{"formula": "SiSbTe3", "sg": "P21/m", "xc": "r2SCAN+rVV10", "mean distance between the silicon site and the 6 closest atoms [angstrom]": 2.858}
{"formula": "TiSiTa2C4", "sg": "P2/m", "xc": "r²SCAN", "mean distance between the silicon site and the 6 closest atoms [angstrom]": 2.090}